Simulation summary

compound	space group	case	experimental value	method	result
O4Rb2SiZn	Pc, no. 7	-	-	PBE	mean atomic volume 16.2 A^3/atom
C4Ta3V	Pm-3m, no. 221	treated as non-magnetic	-	r2SCAN	ΔEf -0.62 eV per atom
LaC9	P-3m1	-	-	r2SCAN+rVV10	ρ_calc 3.95 g/cc; cohesive energy 7.46 eV per atom; DOS at the Fermi level 0.23 per eV per atom
CsCuF4	I4/mcm, no. 140	-	-	PBE	mean atomic volume 21.6 A^3/atom
CrO4RbSn	Pm, no. 6	-	-	r2SCAN+U	maximum on-site magnetic moment 2.49 μB; magnetic polarization J 0.00 T; ferromagnetic stabilization energy relative to the lowest competing magnetic order -6 meV per magnetic atom
CoCrHO6Te	Pc, no. 7	-	-	r2SCAN+U	mean atomic volume 9.9 A^3/atom
CrNpO6	P42/m	-	-	PBEsol	mean atomic volume 20.0 A^3/atom
Mg3Sb2 (magnesium antimonide)	P-3m1, no. 164	-	band gap = 0.82 eV (hexagonal)	HSEsol	theoretical bandgap 0.60 eV
Ca2Y2S5	Cmcm	-	-	r2SCAN+rVV10	net magnetic moment μ 0.00 μB per atom
ScAsO4 (scandium arsenate)	I41/a, no. 88	-	-	PBE	ΔEf -2.20 eV per atom
Li3VO4	I-42m	-	-	PBEsol	ΔEf -2.39 eV per atom
CaO2V	R-3m, no. 166	-	-	r2SCAN+U	ρ_calc 4.40 g/cc; decomposition energy ΔEd (compound minus competing phases) 17 meV atom⁻¹
Lu2SbSe3I3	Cm	gap: HSE06, wavelength: 589, thickness: 500	-	r2SCAN with independent particles and HSE06's gap, at long wavelengths	long-wavelength refractive index (IPA) 2.62; long-wavelength birefringence in the independent-particle approximation 0.133
MgPdPtAg	F-43m	-	-	r2SCAN	ρ_calc 11.34 g/cc; decomposition energy ΔEd (compound minus competing phases) 75 meV atom⁻¹; cohesive energy 4.02 eV per atom; DOS at the Fermi level 0.20 per eV per atom
Mn2CoCuSb2	R3m	-	-	r2SCAN	mean atomic volume 17.4 A^3/atom
Rb3Mn2OsH9	R-3m	-	-	r2SCAN with spin-orbit coupling in second variation	r2SCAN orbital moment on the atom with the largest magnetic moment 0.027 μB